{"compound": "Al2GaPt2", "space_group": "P3m1", "system": "keeping the Ni2GaAl2 lattice", "method": "DFT-PBE", "density of electronic states g(E) within roughly 0.2 eV on either side of the Fermi level [states/eV per atom]": 0.155}